Computed values

Q: What does BEEF-vdW give for a neutral barium vacancy defect (next to 3 Rh) in Ba8Rh3Ag (No. 166) (24 atoms per supercell, pure elements as reference) (remark: doubtful: it includes the strain energy of another functional's geometry)?
A: The formation energy is 2.6 eV.

Q: What does PET-OMat-S (machine-learned potential) give for a neutral silicon vacancy defect in Rb2SiAs2 (No. 72) (30 atoms per supercell, pure elements as reference)?
A: The formation energy is 2.5 eV.

Q: What does rev-vdW-DF2 give for a neutral selenium-on-sulfur antisite (site 2 of 2) in a sheet of Pt3TeS4Se (36 atoms per supercell, pure elements as reference) (remark: doubtful: it includes the strain energy of another functional's geometry)?
A: The formation energy is 0.4 eV.

Task: estimate the SCAN+rVV10 result for a neutral interstitial fluorine atom in RbNiBr3 (No. 194) (30 atoms per supercell, pure elements as reference) (remark: not the ground state; doubtful: it includes the strain energy of another functional's geometry).
Answer: formation energy -0.5 eV

Task: estimate the rev-vdW-DF2 result for a neutral Hg-on-Te antisite (site 6 of 6) in CdHg5Te6 (P1) (24-atom cell, from the pure elements) (remark: doubtful: it includes the strain energy of another functional's geometry).
Answer: formation energy 1.4 eV

Q: What does hybrid DFT (HSE06) give for a neutral phosphorus vacancy defect in RbMnP (No. 129) (24 atoms per supercell, pure elements as reference) (remark: doubtful: it includes the strain energy of another functional's geometry)?
A: The formation energy is 1.8 eV.

Q: What does hybrid DFT (HSE06) give for a neutral Ta vacancy (site 1 of 3) in Ta4NbV3C8 (Pmm2) (32-atom cell, from the pure elements) (remark: doubtful: it includes the strain energy of another functional's geometry)?
A: The formation energy is 4.8 eV.

Q: What does r2SCAN+D3(BJ) give for a neutral tellurium vacancy defect (site 9 of 9) in BiSb5Te9 (No. 156) (45 atoms per supercell, pure elements as reference)?
A: The formation energy is 1.7 eV.

Task: estimate the r2SCAN+SOC result for a neutral lead-on-tin antisite in Pb3SnS4 (No. 2) (32 atoms per supercell, pure elements as reference) (remark: doubtful: it includes the strain energy of another functional's geometry).
Answer: formation energy -0.3 eV

Q: What does r2SCAN+rVV10 give for a neutral ruthenium-on-nickel antisite in BaNiRuGe2 (No. 119) (25 atoms per supercell, pure elements as reference)?
A: The formation energy is 0.2 eV.

Q: What does hybrid DFT (HSE06) give for a neutral antimony vacancy defect (site 4 of 8) in ordered Ga0.125Al0.875Sb (No. 8) (32 atoms per supercell, pure elements as reference) (remark: doubtful: it includes the strain energy of another functional's geometry)?
A: The formation energy is 3.7 eV.

Task: estimate the r2SCAN+D3(BJ) result for a neutral titanium-on-silicon antisite in TiSiO4 (No. 216) (24 atoms per supercell, pure elements as reference).
Answer: formation energy 0.0 eV